Computed values

At the r2SCAN meta-GGA level, SiO2 in Ia-3d (face: (1 1 0)) shows a surface energy of the most stable (110) termination of 1.38 J/m².
At the r2SCAN+rVV10 level, LiCa4B3N6 in Im-3m (face: (1 1 0)) shows a surface energy of the most stable (110) termination of 1.20 J/m².
According to r2SCAN meta-GGA, RhPd3Si2 in Pn-3m (face: (1 1 0)) has a surface energy of the most stable (110) termination of 1.42 J/m² and a (110) work function for the energetically most favorable termination of 4.69 eV.
At the r2SCAN meta-GGA level, LaPt4Hg in F-43m (face: (1 1 0)) shows a surface energy of the most stable (110) termination of 1.16 J/m².